Simulation summary

At the DFT-r2SCAN level, Hf2O [P-3m1] shows an electrical resistivity due to phonon scattering at 300 K in the direction of highest conductivity, calculated with r²SCAN of 14.45 μΩ cm, a resistivity anisotropy ρ_max/ρ_min (r2SCAN) of 2.11, a ρph(77 K) from Ziman's formula with r2SCAN of 2.97 μΩ cm, a temperature coefficient of resistivity (TCR) due to electron-phonon scattering at 300 K, calculated with r2SCAN of 0.382 % per K, a τ_Drude (300 K, r2SCAN) of 11.6 fs and a r2SCAN plasma frequency of 4.36 eV.